Simulation summary

With MACE-MPA-0 (machine-learned potential), we obtain for Ba2ZrTaO6 in Fm-3m a cell volume per atom of 14.8 Å^3/atom.